Computed values

According to DFT (r2SCAN), ScNi8P2 (space group C2/m, no. 12) has a shortest interatomic distance of 2.129 Å.